Simulation summary

Crystal & Case & Functional & Remark & Average initial-state O 1s core-level binding energy shift relative to the same atoms in the defect-free structure [eV] \\
\hline
amorphous InGaZnO4 of low density (4.75 g/cm³) & 12 non-hydroxyl O atoms (those within 4 Å of the defect) at interstitial H (charge -1; as a hydroxyl; nearest metals Ga at 2.5 Å, Zn at 2.7 Å, In at 2.8 Å, In at 3.1 Å and In at 3.1 Å) & r2SCAN meta-GGA & not checked against measurements; a learned potential made the glass; metals trap two of the electrons, and in HSE06 such forms are almost never as stable as charge +1; includes a lasting rearrangement of the glass; without the cell's charged background, about 0.2 eV higher per unit of positive charge & 0.10 \\